| crystal | space group | system | functional | remark | result |
|---|---|---|---|---|---|
| tetragonal GdPtSi (110) | #109 | 7.2 Å film | DFT (r2SCAN) | doubtful: it includes the strain energy of another functional's geometry | surface energy 1.39 J/m2 |
| trigonal Y2HfP3 | #164 | neutral helium interstitial defect (He_i), 24-atom cell, from the pure elements | AM05 | doubtful: it includes the strain energy of another functional's geometry | formation energy 2.20 eV |
| Ag3Cd2BiO6 | C2/m | (010) surface, 5.1 Å film | DFT (r2SCAN) | - | theoretical band gap 0.43 eV |
| cubic TiRuCoGe | #216 | neutral cobalt vacancy (VCo), 32-atom cell | DFT (r2SCAN) | doubtful | mean outward shift of the defect site's first shell of neighbours -0.069 Å; largest shift of a host atom 0.091 Å |
| monoclinic ordered In0.2Ga0.4Al0.4Sb (010) | #8 | 8.8 Å film | optPBE-vdW | - | electron affinity 4.08 eV |
| tetragonal Cs2PtHgBr6 (100) | #139 | 3.9 Å film | DFT (r2SCAN) | - | mean distance to the nearest neighbour 2.682 Å; distance between the film's outermost nuclei 3.510 Å; shortest distance between two atoms 2.449 Å |
| tetragonal Ta5Mo3 | #107 | tungsten at the tantalum position (WTa) (site 1 of 4), 1 in 20 | DFT (r2SCAN) | - | density of states within about 0.4 eV of the Fermi level 0.812 states/eV per atom |
| tetragonal ZrTiCoPd (110) | #99 | 8.3 Å film | WC | doubtful: it includes the strain energy of another functional's geometry | surface energy 1.82 J/m2 |